Computed values

Sr3Ce2PaN6 [C2/m] was studied in r²SCAN, where its ΔE_f equals -1.50 eV atom⁻¹.